[rVV10] C10H14O4Pt (P-1), +1% biaxial strain in the (001) plane, other dimensions held: effective mass of electrons = 2.94 m_0
[r2SCAN+rVV10] Sn2GeS6 (R-3), at 4 GPa: effective mass of electrons = 0.34 m_0
[r2SCAN+D3(BJ)] C5H6N2O5 (P-1), -1.2% biaxial strain in the (001) plane: effective mass of electrons = 5.05 m_0
[PBEsol] K3SiF7 (P4/mbm): effective mass of electrons = 0.54 m_0
[HSEsol] As2S2Se (R-3m), on the lattice of Sc2S2Se: effective mass of electrons = 0.17 m_0
[HSE06+D3] C2H6Hg (P2_1/c), at 2 GPa (remark: doubtful): effective mass of electrons = 1.05 m_0
[AK13] InCsS2 (R-3m): effective mass of electrons = 0.60 m_0
[LDA] C20H10F8O4 (P-1): effective mass of electrons = 3.97 m_0
[HISS] C3H5N9 (P-1): effective mass of electrons = 1.96 m_0
[PBEsol] Zn4InAlO7 (P63/mmc), -2.4% uniaxial strain along [1-100]: effective mass of electrons = 0.23 m_0
[LDA] NaAuCl4 (C2/c): effective mass of electrons = 1.40 m_0
[HISS] C6H4BCl3N2Se (C2/m), at 1.5 GPa: effective mass of electrons = 2.16 m_0